Zn₄Pt₂Sr in P4₂/mnm | GAM (remark: doubtful: it includes the strain energy of another functional's geometry) | ΔHf -0.31 eV per atom
VCu2 in P6/mmm | DFT (r2SCAN) | ΔHf 0.07 eV per atom
Ga₃Mg in Pm3̄m | DFT (PBEsol) | ΔHf -0.10 eV per atom
AuPdCs₂O₄ in Amm2 | DFT (r2SCAN) | ΔHf -0.91 eV per atom
Ga₄InAs₃Sb₂ in R3m | DFT (r2SCAN) | ΔHf -0.32 eV per atom
TiVRuSn in F-43m | DFT (LDA) (remark: doubtful: it includes the strain energy of another functional's geometry) | ΔHf -0.27 eV per atom
PbNb₈ in I4/mmm | hybrid DFT (HSE06) | ΔHf 0.02 eV per atom
Hg₄Cd₂Mg₂TeSe₇ in I4mm | mBEEF (remark: doubtful: it includes the strain energy of another functional's geometry) | ΔHf -0.36 eV per atom
ZnMgSr₄SbAs₃ in Cm | MACE-MPA-0+D3(BJ) (machine-learned potential) | ΔHf -0.97 eV per atom
Ni₄CoFe in Pmm2 | DFT (r2SCAN) | ΔHf -0.05 eV per atom
Zn₄NiPtLa₂ in Amm2 | r²SCAN+rVV10 | ΔHf -0.57 eV per atom
CdPb₂SSe₂ in Imm2 | DFT (PBEsol) | ΔHf -0.51 eV per atom
Cs₆P₂Se₅S in Cm | PBEsol+D3(BJ) (remark: doubtful: it includes the strain energy of another functional's geometry) | ΔHf -0.92 eV per atom
Cu₃Co₃Ta₂ in Cm | PET-OMat-S (machine-learned potential) | ΔHf -0.04 eV per atom
AlPt₂Ti in P4/mmm | PET-OMat-S (machine-learned potential) | ΔHf -0.96 eV per atom
Ru2PtNiAl4 in P4mm | MACE-MPA-0 (machine-learned potential) | ΔHf -0.77 eV per atom
Zn₆CuHf₂ in P3̄m1 | DFT (PBEsol) | ΔHf -0.16 eV per atom
Sn₂Co₄Fe₃Mn₅Si₂ in I4̄2m | DFT (PBEsol) | ΔHf -0.11 eV per atom
PbCdAsSb in I2₁2₁2₁ | TM (remark: doubtful: it includes the strain energy of another functional's geometry) | ΔHf 0.18 eV per atom
GaZnAgS₃ in Cm | SevenNet-0 (machine-learned potential) | ΔHf -0.59 eV per atom
Sn₂NbSe₅S in Cm | DFT (LDA) (remark: doubtful: it includes the strain energy of another functional's geometry) | ΔHf -0.49 eV per atom
Pd3AuIn in Cmcm | hybrid DFT (HSE06) (remark: doubtful: it includes the strain energy of another functional's geometry) | ΔHf -0.43 eV per atom
Ag₂RbCsBr₆ in I4̄m2 | PET-OMat-S (machine-learned potential) | ΔHf -1.04 eV per atom
Ga₄WMoSb₂O₁₆ in Immm | DFT (PBEsol) | ΔHf -1.81 eV per atom
SnSiO4 in Pc | DFT (PBEsol) | ΔHf -2.11 eV per atom
NiAuIn4 in P4/mmm | AM05 (remark: doubtful: it includes the strain energy of another functional's geometry) | ΔHf -0.12 eV per atom
SrLa4Se5 in I4/mmm | r²SCAN+D3(BJ) (remark: doubtful: it includes the strain energy of another functional's geometry) | ΔHf -2.29 eV per atom
TiIrGe in Pnma | r²SCAN+SOC (remark: doubtful: it includes the strain energy of another functional's geometry) | ΔHf -0.77 eV per atom
TaYSrBaO₆ in I4̄ | DFT (r2SCAN) | ΔHf -3.50 eV per atom
InCu₂BaS₄ in I4̄2m | DFT (LDA) (remark: doubtful: it includes the strain energy of another functional's geometry) | ΔHf -0.85 eV per atom
Hf₅Se₈ in C2/m | DFT (r2SCAN) | ΔHf -1.48 eV per atom
Tl₂CSe₃ in C2/c | LAK (remark: doubtful: it includes the strain energy of another functional's geometry) | ΔHf -0.04 eV per atom